DFT results

According to CCSD(T)//ωB97X-D3(BJ), the gas-phase dissociative electron attachment e⁻ + GeH3Me → GeH3⁻ + CH3 (remark: not checked against measurements) has an Eth (thermochemical, 0 K) of 1.71 eV.

At the rev-vdW-DF2 on r2SCAN+rVV10 geometries level, single In atom on defective monolayer h-BN (free-standing, single N vacancy) (remark: not checked against measurements) shows a through-layer migration barrier for an atom landing on the upper face, relative to its landing site of 5.27 eV and a through-layer migration barrier for an atom landing on the lower face, relative to its landing site of 5.27 eV.

At the HSE06 hybrid DFT level, As on Si's site next to P on Si's site in alpha-quartz SiO2 (P3221) (charge +1, spin 1/2, about C1 symmetry, nucleus: O with 1 P at 1.52 Å and 1 As at 2.01 Å, 2.01 Å from the atom with the most spin) (remark: this charge is never the stable one) shows a principal component of A(¹⁷O) with the smallest absolute value of -127 MHz, a principal component of A(¹⁷O) with the second-largest magnitude of -127 MHz, an oxygen-17 hyperfine interaction tensor eigenvalue farthest from zero of -239 MHz and a core contribution to the ¹⁷O Fermi contact term of 29.2 MHz.

According to r2SCAN+rVV10, a free-standing (111) slab of monoclinic (P21/c) ZrO2 with 5 cation layers (double-sided H2O adsorption, 3 per side per 49 Å² cell) (remark: not checked against measurements) has an interlayer spacing between cation layers 1 and 2 (numbered from the surface, averaged over both faces) of 2.851 Å and an interlayer spacing between cation layers 2 and 3 (numbered from the surface, averaged over both faces) of 2.846 Å.

At the r2SCAN+rVV10 level, an inhibitor layer of (dimethylamino)trimethylsilane (bound by SiMe3(NMe2) + F* → C2H6N* + SiC3H9F) on amorphous HfO2 slab terminated by 6.7 F per nm² (lateral cell area 1.19 nm², 0.8 molecules per square nanometre) (remark: one patch of a glass that a learned potential made; the slab has a lower form; this layer may not form) shows a mean N-Hf bond length to the surface of 2.32 Å, a mean Q_Bader of a molecule's largest adsorbed fragment of -0.61 e and an inhibitor-induced change in the dipole moment of the cell, relative to the uninhibited surface, positive if its positive end points away from the surface of 0.29 e Å.

At the r2SCAN+rVV10 level, the band of the C-H stretch of CH bonded to C and Si (2 modes per cell) at the reacting site after the step C2H2(g) → C2H2* (at the two atoms of one dimer (bare Si and bare Si)) on Si(001)-2×1 with adsorbed H on all spectator sites (in-plane cell area of 2.4 nm²) (remark: the product may have lower forms) shows an ω_harm (lowest mode of the band) of 3087 cm⁻¹ and a ν̃_harm of the band's highest-wavenumber component of 3110 cm⁻¹.

At the harmonic transition-state theory on optB88-vdW//rev-vdW-DF2 level, the reaction W((CH3)3CN)(N(CH3)2)* → W((CH3)3CN)* + N(CH3)2* on Si-terminated tetragonal WSi2(112) (remark: the same calculation in rev-vdW-DF2 missed its lab check on barriers) shows a base-10 logarithm of the forward reaction rate constant in s⁻¹ at 200 °C of 8.2, a base-10 logarithm of the forward reaction rate constant in s⁻¹ at 300 °C of 9.2, a base-10 logarithm of the forward reaction rate constant in s⁻¹ at 400 °C of 9.8 and a log10 of the reverse rate constant in s⁻¹ at 300 °C, per site at unit coverages of 7.6.

According to DFT (PBEsol), an individual Rh adatom on the (111) face of rhodium (remark: functionals disagree on its spin) has a shortest interatomic distance to Rh at the equilibrium adsorption site (lowest in energy) of 2.45 Å, a zad − z_top(clean) at the lowest-energy site of 1.87 Å, an atoms-in-molecules (AIM) charge at the lowest-energy site of 0.02 e, a magnitude of the adatom's Hirshfeld magnetic moment (spin only) at the lowest-energy site of 0.00 μ_B and a ΔE_hcp-fcc of -0.004 eV.